crystal	space group	system	functional	remark	result
OH-functionalized amorphous SiO2 at 4.1 OH/nm²	-	etch step (*O)3SiF + SF4(g) → (*O)2SiF2 + *OSF3 (SF4 breaking the Si-O back bond), 1.45 nm² slab cell, reaction at the Si with starting bonds of 1.58 Å to F and 1.60, 1.61 and 1.63 Å to O, of which the 1.60 Å one is cleaved	HSE06-D3(BJ)//r²SCAN+rVV10	one patch of a glass that a learned potential made; one site of one small amorphous model; the reference surface relaxed to a lower form; the surface is metastable, as it has a lower form	theoretical pre-reaction bandgap of the thin slab with surface states 7.35 eV; pre-reaction highest occupied energy level of the slab with respect to vacuum -9.27 eV; energy of the lowest unoccupied state of the initial slab, referenced to vacuum -1.92 eV; theoretical E_gap (thin slab, incl. surface states, products adsorbed) 6.67 eV
Ba2Pd5Ge4	Cmce	r2SCAN structure, axes c < a < b	HSE06 + Boltzmann transport with a constant relaxation time	the same calculation in r2SCAN missed its lab check on Hall coefficients for a constant mean free path; so anisotropic that a polycrystal's value can lie far from the mean	weak-field ordinary Hall coefficient at 295 K with the magnetic field along the a axis -3.39 ×10⁻¹⁰ m³/C; ordinary RH at 295 K (H ∥ b, low-field limit, negative if electron-like) 8.42 ×10⁻¹⁰ m³/C; low-field ordinary Hall coefficient RH at 295 K for B ∥ c 9.83 ×10⁻¹⁰ m³/C; direction-averaged ordinary low-field Hall coefficient RH at 295 K (negative for electrons) 4.96 ×10⁻¹⁰ m³/C